First-principles data

- pilsenite (Bi4Te3) [R-3m]: HSE06, intrinsic part, bands filled at 300 K spin Hall conductivity in HSE06 93 ħ/e S/cm, spin Hall conductivity in HSE06 with the spin along its own flow 118 ħ/e S/cm
- AgBi5Te2 [P-3m1]: HSE06, intrinsic part, bands filled at 300 K spin Hall conductivity in HSE06 472 ħ/e S/cm, spin Hall conductivity in HSE06 with the spin along its own flow 154 ħ/e S/cm
- tungsten ditelluride [Pnma]: HSE06, intrinsic part, bands filled at 300 K spin Hall conductivity in HSE06 -91 ħ/e S/cm, spin Hall conductivity in HSE06 with the spin along its own flow 191 ħ/e S/cm
- HfGeTe [P4/nmm]: HSE06, intrinsic part, bands filled at 300 K spin Hall conductivity in HSE06 -298 ħ/e S/cm, spin Hall conductivity in HSE06 with the spin along its own flow 58 ħ/e S/cm
- BaPt3O4 [Pm-3n]: HSE06, intrinsic part, bands filled at 300 K spin Hall conductivity in HSE06 18 ħ/e S/cm, spin Hall conductivity in HSE06 with the spin along its own flow 0 ħ/e S/cm
- Pd4Cu5Ge [P-1]: HSE06, intrinsic part, bands filled at 300 K spin Hall conductivity in HSE06 141 ħ/e S/cm, spin Hall conductivity in HSE06 with the spin along its own flow 136 ħ/e S/cm
- BiSbAs [P-3m1]: HSE06, intrinsic part, bands filled at 300 K spin Hall conductivity in HSE06 607 ħ/e S/cm, spin Hall conductivity in HSE06 with the spin along its own flow 188 ħ/e S/cm
- Ir2ZnSn2 [P-4c2]: HSE06, intrinsic part, bands filled at 300 K spin Hall conductivity in HSE06 64 ħ/e S/cm, spin Hall conductivity in HSE06 with the spin along its own flow 60 ħ/e S/cm
- LiCu2Bi8Sb [P3m1]: HSE06, intrinsic part, bands filled at 300 K spin Hall conductivity in HSE06 692 ħ/e S/cm, spin Hall conductivity in HSE06 with the spin along its own flow 113 ħ/e S/cm
- iridium monosilicide [P2_13]: HSE06, intrinsic part, bands filled at 300 K spin Hall conductivity in HSE06 33 ħ/e S/cm, spin Hall conductivity in HSE06 with the spin along its own flow 28 ħ/e S/cm
- HfTaCP [R3m]: HSE06, intrinsic part, bands filled at 300 K spin Hall conductivity in HSE06 -431 ħ/e S/cm, spin Hall conductivity in HSE06 with the spin along its own flow 126 ħ/e S/cm
- Ge2Bi2Po3Te2 [P-3m1]: HSE06, intrinsic part, bands filled at 300 K spin Hall conductivity in HSE06 69 ħ/e S/cm, spin Hall conductivity in HSE06 with the spin along its own flow 40 ħ/e S/cm